Simulation summary

[r²SCAN] niobium iron silicide (Nb4FeSi) in P4/mcc, (001)-oriented surface, half a layer of FeSi termination above 4 Nb: surface energy per unit area = 2.5 J m⁻²
[HSE06] hexagonal GaN, Mn_Ga-Ga_i associate (remark: Mn_Ga–Ga_i(+1) has rearranged away from the named sites): pair binding energy (EF at the CBM, > 0 is attractive) = 1.82 eV, pair binding energy (neutral defects, > 0 is attractive) = 3.42 eV
[r2SCAN with HSE06 band edges] InGaO3 II, point defect Vac_In: unpaired-spin count for q = -2 = 1, unpaired-spin count for q = -3 = 0.00
[r2SCAN+rVV10] Ag2SnSe2S in Cmc21, (100)-oriented surface, Se termination above Ag: isotropic surface stress f (tensile positive) = 0.1 N/m
[r²SCAN] Li-Au compound Li3Au in Fm-3m, (110)-oriented surface, Li3Au termination above Li3Au: vacuum work function = 3.1 eV
[r2SCAN+U] SrAg2MnV2O8 in C2/c, (001)-oriented surface, half a layer of SrO2 termination above V: surface relaxation Δz of the outer Sr atoms (relative to the slab center, outward positive) = -0.32 Å
[r2SCAN with HSE06 band edges] La2Zr2O7 pyrochlore (remark: only lower bounds): p-type doping limit above the VBM = 1.26 eV, n-type doping limit below the CBM = 0.81 eV
[r2SCAN+U+rVV10] Mn3BrCl7 in P3m1: magnetization = 0.57 T, spin polarization at the Fermi level = 100 %